Formula	Space group	Case	Method	Highest thermodynamically stable charge state [e]
GaAl3P4 (gallium aluminum phosphide)	#215	Ru(Ga), an ordered alloy	DD-RSH-CAM	1